DFT results

Task: estimate the Boltzmann equation in r²SCAN+rVV10 result for RaZrSe3 [P63cm] (temperature: 300).
Answer: mean phonon Γ/ω at 300 K (r2SCAN BTE) 8.44 %